First-principles data

O vacancy with added H and F near the interface of orthorhombic Hf0.5Zr0.5O2(100) on amorphous SiO2, offset 0.3 Å from interface no. 1 toward the interior of the orthorhombic Hf₀.₅Zr₀.₅O₂
functional: HSE06
remark: one site in one model
net magnetic moment (spin only) in charge state -2: 0.00 μB

Fe on Ga's site with added H near the interface of amorphous HfO2 on amorphous InGaZnO4, 2.9 Å into the amorphous InGaZnO4 from interface 1
functional: HSE06
remark: one site in one model
net magnetic moment (spin only) in charge state +1: 5 μB
largest Hirshfeld atomic magnetic moment, on Fe, in charge state +1: 4.18 μB